r²SCAN+U gives tetragonal Rb2ZnCrF6 [P4/mbm] an atomic volume of 14.5 A^3/atom.
r2SCAN predicts that orthorhombic Sc2GaAl [Amm2] has a ΔH_f of -0.55 eV atom⁻¹.
r2SCAN predicts that rhombohedral CsZn3ScSe5 [R3m] has a mass density of 5.03 g cm⁻³, a decomposition energy ΔE_d (compound minus competing phases) of 42 meV per atom and an energy of cohesion of 3.40 eV atom⁻¹.
HSE06 gives tetragonal Li2S [P4/nmm] a calculated minimum direct band gap of 4.70 eV.
HSE06 predicts that tetragonal Pt2ZrF8 [I422] has a calculated band-gap energy of 3.16 eV.
r2SCAN gives orthorhombic K2Mn3P3 [Imm2] (remark: the magnetic order is undecided) a magnetization M of 0.50 μB/atom.
r2SCAN gives GeReO4 [I41md] a mass density of 8.64 g cm⁻³, a decomposition energy ΔE_d (compound minus competing phases) of 116 meV per atom and an energy of cohesion of 5.41 eV atom⁻¹.
PBE predicts that hexagonal Fe2ZnN [P63/mmc] has a magnetization M of 0.00 μB/atom.
r2SCAN gives tetragonal K2RuSbO6 [P4/mmm] a calculated band-gap energy of 0.00 eV.
r²SCAN+U+rVV10 predicts that NiCrBr4 [Pc] (remark: the magnetic order is undecided) has a highest magnetic moment on any atom of 3.57 μB, a magnetization of 0.16 T and a magnetic energy difference ΔE = E_other − E_FM (lowest-energy other order) of -15 meV per magnetic atom.
r2SCAN gives monoclinic KCr3S5 [C2/m] a mass density of 3.35 g cm⁻³, a decomposition energy ΔE_d (compound minus competing phases) of 38 meV per atom and an energy of cohesion of 4.04 eV atom⁻¹.
r2SCAN gives cubic CePd6Bi [Fm-3m] a calculated band-gap energy of 0.00 eV.
r²SCAN+rVV10 predicts that hexagonal Eu3Ge5 [P-62m] has a highest magnetic moment on any atom of 6.76 μB, a magnetization of 0.00 T, a magnitude of the spin polarization at the Fermi level of 0.0 % and a magnetic energy difference ΔE = E_other − E_FM (lowest-energy other order) of -11 meV per magnetic atom.
HSE06 gives tetragonal NaAlTe2 [I-42d] a calculated band-gap energy of 3.09 eV.
r²SCAN+rVV10 predicts that triclinic NiSe6I2 [P-1] has a mass density of 5.23 g cm⁻³, a decomposition energy ΔE_d (compound minus competing phases) of 47 meV per atom and an energy of cohesion of 2.74 eV atom⁻¹.
PBEsol predicts that tetragonal EuVO4 [I41/amd] has an energy to promote an f electron to empty band states (Hubbard-I limit) of 7.8 eV.